tetragonal TaVRu2 (P4/mmm, No. 123) by PBEsol → bulk modulus B0 273 GPa
tetragonal Sr2HfRuO6 (I4/m, No. 87), nitrogen replacing oxygen (4-fold site), 8.33% N doping by PBEsol → cell length a 5.624 Å, lattice parameter c 8.041 Å, mean dopant–neighbour distance over the 2 closest atoms 1.961 Å, ΔV/V (per-atom volumes) 0.318 %
cubic Pt (platinum) (Fm-3m, No. 225) by PBEsol → density of states within about 0.4 eV of the Fermi energy 1.504 states/eV per atom
BaLaGaO4 (P212121), Ge substituting for Ga, 1 in 4 by PBEsol → calculated max. energy gap near EF 2.083 eV, calculated occupied-unoccupied gap 0.163 eV
monoclinic PdPtSi (Pm, No. 6) by PBEsol → formation energy from the elements -0.75 eV atom⁻¹
MgZnO2, (110) film, about 8 Å thick ({100} on the underlying cubic axes), with Sn for the outermost Zn by PBEsol → average nearest-neighbor distance ⟨dNN⟩ 2.105 Å, geometric thickness (center to center of the outermost atoms) 8.297 Å, nearest-neighbour separation between a substitutional atom and the host film 2.291 Å
monoclinic Pt3ZnNi2 (C2/m, No. 12) by PBE → magnetic moment 0.29 μB per atom
Au (gold), thin film exposing the (001) face, ~10 Å thick, outermost Au replaced by Cu by LDA → workfunction 4.34 eV
triclinic In12P6As3BiSb2 (P1, No. 1) by revPBE (remark: doubtful: it includes the strain energy of another functional's geometry) → energy of mixing ΔE_mix (reference states: In4P2AsSb and In4P2AsBi, both in space group Cm) 0.302 meV/atom
fluorite-type cobalt disilicide (Fm-3m, No. 225), gallium replacing silicon, substituted fraction x = 1/16 by LDA (remark: doubtful: it includes the strain energy of another functional's geometry) → energy of substitution 0.89 eV
monoclinic ScGaN2 (C2/m, No. 12) by PET-MAD-S 1.6 (machine-learned potential) → volume per atom 10.4 Å3/atom
CaC2-type barium dioxide(001) surface, 13.8 Å slab by PBE → surface energy σ 0.22 J/m2
monoclinic HfTiS2Se2 (P2/m, No. 10), atomically thin sheet, number of layers: 1 by r2SCAN → density of states within about 0.2 eV of the Fermi energy 0.069 states/eV per atom
ZrTe2 (P-3m1), sheet, 2 layers by LDA → workfunction 5.14 eV
monoclinic Al4N3F3(100) surface (C2, No. 5), 4.1 Å slab by HSE06@PBE → calculated lowest direct bandgap 1.738 eV
tetragonal AlIn2GaAs4 (P-42m, No. 111), germanium replacing indium, substituted fraction x = 1/8 by r2SCAN → cell length a 5.867 Å, lattice parameter c 5.908 Å, mean dopant–neighbour distance over the 4 closest atoms 2.533 Å, ΔV/V (per-atom volumes) -0.341 %